Computed values

Within DFT (r2SCAN), monoclinic FGdO3Te (P21/m, no. 11) is found to have an electric field gradient (EFG) Vzz at fluorine nuclei of 3.13 ×10²¹ V/m² and a F-site field-gradient asymmetry parameter of 0.41.